CsLu₉In₈Se₁₈ (No. 12) | r²SCAN | crystal density: 6.68 g/cm^3 | ΔE vs. competing phases: 50 meV/atom | cohesive energy: 4.39 eV atom⁻¹